DFT results

We ran HSE06@PBE on h-BN (ε_biax = +3% in the (0001) plane, all other strains zero) and found that its calculated energy gap is 4.52 eV. Experiment gives unstrained BN (hexagonal, P63/mmc) a band gap of 6.5 eV (approximate).
When VS2O6 [P21/c] is calculated with PBE+U, the enthalpy of formation is -1.85 eV atom⁻¹.
We ran DFT-PBEsol on TiZrN2 [P4/mmm] and found that its bulk elastic modulus is 276 GPa.
When Li2H2SeO5 [P21] (-2.4% strain applied along the [001] axis) is calculated with DFT-PBEsol, the CBM effective mass is 0.76 m_0.
We ran PET-OMAD-S (machine-learned potential) on CsTlNb2O7 [P4/mmm] and found that its V/N is 15.4 Å3/atom.
When FeIr2Ni [P4/mmm] is calculated with DFT-PBE (remark: not the ground state), the density of electronic states g(E) within roughly 0.2 eV on either side of the Fermi level is 1.259 states/eV per atom, the avg. Fermi velocity vF is 3.106 10⁵ m/s, the largest on-site spin moment is 2.559 μ_B, the unscreened plasma energy averaged over polarisation directions is 6.383 eV, the ħω_p,ab is 6.485 eV and the Drude plasma energy ħω_p along the c axis is 6.174 eV.
When Pt2TaSi [Pmc21] (+0.75% strain applied along the [001] axis) is calculated with DFT-PBE, the lattice parameter along the a axis is 4.506 Å, the b is 5.033 Å, the unit-cell edge length c is 5.649 Å, the density is 15.53 g/cm³, the average distance from each atom to its closest neighbor is 2.528 Å and the minimum first-shell distance around Pt is 2.457 Å.
We ran SCAN on Ba2CuTe3 [P-6] (remark: doubtful: it includes the strain energy of another functional's geometry) and found that its enthalpy of formation is -0.92 eV atom⁻¹.